{"compound": "non-polar Pbcn phase of HfO₂", "system": "epitaxially strained to the (001) plane of the polar phase at -2% biaxial strain, in its own lowest-energy orientation", "method": "HSE06 on r²SCAN+rVV10 geometries", "remark": "not checked against measurements", "calculated band gap [eV]": 6.64}
{"compound": "a 3-layer stack of WSi2N4 in AbBcBbA CaAbAaC AbBcBbA stacking", "system": "sites lettered from the bottom, anions in capitals", "method": "HSE06 on r²SCAN+rVV10 geometries", "remark": "not checked against measurements", "calculated band gap [eV]": 2.58}
{"compound": "Zn-doped tetragonal (P42/nmc) ZrO₂ with Zn on 9.38% of cation sites and compensating vacancies on 4.69% of O sites", "system": "cell and ions relaxed to zero stress, single Zr₂₉Zn₃O₆₁ SQS cell", "method": "DFT-HSE06", "remark": "not checked against measurements; the tetragonal cell is distorted, and is tetragonal only on average", "calculated band gap (counting any defect levels) [eV]": 5.28}
{"compound": "t-phase ZrO₂ (space group P42/nmc) with 6.25 cation% Y and 6.25 cation% Nb", "system": "cell and ions relaxed to zero stress, single Zr₂₈Y₂Nb₂O₆₄ SQS cell", "method": "DFT-HSE06", "remark": "not checked against measurements", "calculated band gap (counting any defect levels) [eV]": 4.99}
{"compound": "vdW bilayer with a WSe₂ lower layer and a WSSe upper layer (inner Se, central W, outer S) stacked AbA BaB", "system": "stacking listed bottom to top, anions in uppercase, layers strained to a common in-plane lattice constant", "method": "rev-vdW-DF2 with spin-orbit coupling", "remark": "not checked against measurements", "calculated band gap [eV]": 1.12}
{"compound": "polar orthorhombic Hf₀.₅Zr₀.₅O₂ whose cation sites are 6.25% Y and 3.12% Ce, with 1.56% of the O sites vacant to compensate", "system": "cell and ions relaxed to zero stress, single Zr₁₅Hf₁₄Y₂CeO₆₃ SQS cell", "method": "HSE06 on r²SCAN+rVV10 geometries", "remark": "not checked against measurements", "calculated band gap (counting any defect levels) [eV]": 3.56}
{"compound": "tetragonal (P42/nmc) Hf₀.₅Zr₀.₅O₂ co-doped with La on 3.12% and Sc on 3.12% of the cation sites, with compensating vacancies on 1.56% of the O sites", "system": "cell and ions relaxed to zero stress, single Hf₁₅Zr₁₅LaScO₆₃ SQS cell", "method": "DFT-HSE06", "remark": "not checked against measurements; the tetragonal cell is distorted, and is tetragonal only on average", "calculated band gap (counting any defect levels) [eV]": 5.76}
{"compound": "the 180° domain wall on (010) in polar orthorhombic (Pca21) ZrO2", "system": "with the tetragonal pattern reversed and the polar layers in register, which is locally Pbca, at -1% biaxial strain across the polar axis", "method": "HSE06 on r²SCAN+rVV10 geometries", "remark": "not checked against measurements", "calculated band gap (of a single domain, on the supercell's k-mesh) [eV]": 5.53, "calculated band gap (with the walls, on the supercell's k-mesh) [eV]": 5.49, "valence band edge relative to a single domain's [eV]": -0.01, "conduction band edge relative to a single domain's [eV]": -0.04}
{"compound": "Ruddlesden-Popper-type Sr₂TiO₄ with lead substituting for 4 of the strontium atoms in 4 formula units", "system": "most stable configuration found, cell and ions fully relaxed, P21/m symmetry", "method": "r²SCAN+rVV10", "remark": "not checked against measurements", "calculated band gap [eV]": 2.54}
{"compound": "α-PbO2-type TiO2 with 2 Ga for Ti and 1 O vacancy in 8 formula units", "system": "lowest arrangement found, stress-free, space group P1", "method": "HSE06 on r²SCAN+rVV10 geometries", "remark": "not checked against measurements; the α-PbO2-type cell's phonons weren't tested", "calculated band gap [eV]": 4.16}
{"compound": "layered hexagonal AlN alloyed with Sc (41.7% of the cation sublattice), flat layers imposed", "system": "film constrained in plane to the (0001) net of the wurtzite phase, equibiaxial strain +2%, alloy modeled by one Al₂₈Sc₂₀N₄₈ SQS", "method": "HSE06 on r²SCAN+rVV10 geometries", "remark": "this method missed its lab check", "calculated band gap (counting any defect levels) [eV]": 2.34}
{"compound": "monoclinic Hf₀.₂₅Zr₀.₇₅O₂, space group P21/c", "system": "cell and ions relaxed to zero stress, single Zr₂₄Hf₈O₆₄ SQS cell", "method": "HSE06 on r²SCAN+rVV10 geometries", "calculated band gap [eV]": 5.30}
{"compound": "tetragonal (P42/nmc) HfO2 with Al on 18.8% of the cation sites and compensating vacancies on 4.69% of the O sites", "system": "stress-free, one quasi-random Hf26Al6O61 cell", "method": "HSE06 on r²SCAN+rVV10 geometries", "remark": "not checked against measurements; the tetragonal cell is distorted, and is tetragonal only on average", "calculated band gap (counting any defect levels) [eV]": 5.67}
{"compound": "tetragonal (P42/nmc) HfO2 with Pb on 9.38% of the cation sites and compensating vacancies on 4.69% of the O sites", "system": "stress-free, one quasi-random Hf29Pb3O61 cell", "method": "DFT-HSE06", "remark": "not checked against measurements; the tetragonal cell is distorted, and is tetragonal only on average", "calculated band gap (counting any defect levels) [eV]": 4.38}
{"compound": "B-Lu co-doped wurtzite AlN with 8.33% B and 8.33% Lu on the cation sites", "system": "zero external stress, single Al₄₀B₄Lu₄N₄₈ SQS cell, lowest-lying free (unconstrained) switching path found, 48-f.u. cell", "method": "HSE06 on r²SCAN+rVV10 geometries", "calculated band gap (at the transition state) [eV]": 4.51}
{"compound": "monoclinic P21/c Hf₀.₅Zr₀.₅O₂ with 6.25% cation-site Lu doping and 1.56% of O sites vacant for charge compensation", "system": "cell and ions relaxed to zero stress, single Hf₁₅Zr₁₅Lu₂O₆₃ SQS cell", "method": "r²SCAN+rVV10", "remark": "not checked against measurements", "calculated band gap (counting any defect levels) [eV]": 3.82}
{"compound": "monoclinic (P21/c) ZrO2 with Al on 3.12% of the cation sites, Sc on 3.12% of the cation sites and compensating vacancies on 1.56% of the O sites", "system": "stress-free, one quasi-random Zr30AlScO63 cell", "method": "HSE06 on r²SCAN+rVV10 geometries", "remark": "not checked against measurements", "calculated band gap (counting any defect levels) [eV]": 5.20}
{"compound": "wurtzite AlN with Mg on 16.7% of the cation sites and Zr on 16.7% of the cation sites", "system": "(0001) film at +2% biaxial strain, one quasi-random Al32Mg8Zr8N48 cell", "method": "HSE06 on r²SCAN+rVV10 geometries", "remark": "this method missed its lab check", "calculated band gap (counting any defect levels) [eV]": 2.95}
{"compound": "tetragonal (P42/nmc) Hf₀.₅Zr₀.₅O₂ co-doped with Y on 12.5% and Ge on 6.25% of the cation sites, with compensating vacancies on 3.12% of the O sites", "system": "cell and ions relaxed to zero stress, single Hf₁₃Zr₁₃Y₄Ge₂O₆₂ SQS cell", "method": "DFT-HSE06", "remark": "not checked against measurements; the tetragonal cell is distorted, and is tetragonal only on average", "calculated band gap (counting any defect levels) [eV]": 5.54}
{"compound": "monoclinic (P21/c) HfO2 with Al on 6.25% of the cation sites, compensating vacancies on 1.56% of the O sites and uncompensated vacancies on 1.56% of the O sites", "system": "stress-free, one quasi-random Hf30Al2O62 cell", "method": "HSE06 on r²SCAN+rVV10 geometries", "remark": "not checked against measurements", "calculated band gap (counting any defect levels) [eV]": 2.95}
{"compound": "tetragonal (P42/nmc) HfO2 with Al on 12.5% of the cation sites and compensating vacancies on 3.12% of the O sites", "system": "clamped to the polar phase's (001) plane at -2% biaxial strain, in its own lowest orientation, one quasi-random Hf28Al4O62 cell", "method": "DFT (LDA)", "remark": "not checked against measurements; the tetragonal cell is distorted, and is tetragonal only on average", "calculated band gap (counting any defect levels) [eV]": 4.12}
{"compound": "parallel bilayer of MgCl2 on H-MoTe2 in AbA CaB stacking", "system": "stacking listed bottom to top, anions in uppercase, layers strained to a common in-plane lattice constant", "method": "HSE06 on r²SCAN+rVV10 geometries", "remark": "not checked against measurements", "calculated band gap [eV]": 1.44}
{"compound": "antipolar orthorhombic (Pbca) Hf₀.₅Zr₀.₅O₂ where Ge occupies 6.25% of the cation sites and uncompensated vacancies occupy 3.12% of the O sites", "system": "cell and ions relaxed to zero stress, single Hf₁₅Zr₁₅Ge₂O₆₂ SQS cell", "method": "HSE06 on r²SCAN+rVV10 geometries", "remark": "not checked against measurements", "calculated band gap (counting any defect levels) [eV]": 3.78}
{"compound": "perovskite SrHfO₃ with 6 Sr replaced by Ba in a supercell of 8 formula units", "system": "single stress-free SQS cell, P2/m", "method": "HSE06 on r²SCAN+rVV10 geometries", "remark": "not checked against measurements; its symmetry isn't settled", "calculated band gap [eV]": 5.31}
{"compound": "HfO₂, polar orthorhombic Pca21 structure, O sublattice 1.56% vacant with no charge compensation", "system": "(111) film at +2% biaxial strain, Hf32O63 cell, lowest unconstrained path found for polarization reversal in 32 formula units", "method": "HSE06 on r²SCAN+rVV10 geometries", "remark": "the saddle is unconfirmed", "calculated band gap (at the transition state) [eV]": 2.68}
{"compound": "layered hexagonal GaN alloyed with Er (33.3% of the cation sublattice), flat layers imposed", "system": "cell and ions relaxed to zero stress, single Ga₃₂Er₁₆N₄₈ SQS cell", "method": "DFT-PBEsol", "remark": "the same calculation in HSE06 missed its lab check; 4f levels left out", "calculated band gap (counting any defect levels) [eV]": 1.07}
{"compound": "polar orthorhombic (Pca21) ZrO₂ with C on 3.12% of the cation sites", "system": "cell and ions relaxed to zero stress, single Zr₃₁CO₆₄ SQS cell", "method": "DFT-r2SCAN", "remark": "not checked against measurements", "calculated band gap (counting any defect levels) [eV]": 4.14}
{"compound": "polar orthorhombic ZrO₂ (space group 29) with cation-site B at 12.5% and compensating O vacancies on 3.12% of the O sublattice", "system": "cell and ions relaxed to zero stress, single Zr₂₈B₄O₆₂ SQS cell", "method": "HSE06 on r²SCAN+rVV10 geometries", "remark": "not checked against measurements; the polar phase is strongly distorted", "calculated band gap (counting any defect levels) [eV]": 5.23}
{"compound": "antipolar Pbca-ZrO₂ with 6.25% of the host cations replaced by germanium", "system": "film constrained in plane to the (001) net of the polar phase, biaxially strained by +3%, own lowest-energy orientation, alloy modeled by one Zr₃₀Ge₂O₆₄ SQS", "method": "DFT-PBEsol", "remark": "not checked against measurements", "calculated band gap (counting any defect levels) [eV]": 3.12}
{"compound": "perovskite SrHfO₃ with 4 Sr replaced by Ca in a supercell of 8 formula units", "system": "one quasi-random cell, stress-free, space group Pm", "method": "HSE06 on r²SCAN+rVV10 geometries", "remark": "not checked against measurements", "calculated band gap [eV]": 6.00}
{"compound": "wurtzite AlN with Mg on 8.33% of the cation sites and Zr on 8.33% of the cation sites", "system": "(0001) film at 0% biaxial strain, one quasi-random Al40Mg4Zr4N48 cell", "method": "DFT-PBEsol", "remark": "the same calculation in HSE06 missed its lab check", "calculated band gap (counting any defect levels) [eV]": 2.52}
{"compound": "Mg-doped tetragonal (P42/nmc) ZrO₂ with Mg on 6.25% of cation sites and compensating vacancies on 3.12% of O sites", "system": "film constrained in plane to the (001) net of the polar phase, biaxially strained by 0%, own lowest-energy orientation, alloy modeled by one Zr₃₀Mg₂O₆₂ SQS", "method": "HSE06 on r²SCAN+rVV10 geometries", "remark": "not checked against measurements; the tetragonal cell is distorted, and is tetragonal only on average", "calculated band gap (counting any defect levels) [eV]": 5.57}